Calculated properties

With ωB97M-V//ωB97X-D3(BJ), we obtain for gaseous Fe(CO)4(NMe3) (name: tetracarbonyl(trimethylamine)iron) a Fe 3d character of the vertically ionized orbital of 61 %, a C 2p character of the vertically ionized orbital of 18 %, an O 2p character of the vertically ionized orbital of 13 %, a C 2s character of the vertically ionized orbital of 4 % and a r$_{rms}$ (ionized orbital, vertical ionization) of 1.5 Å.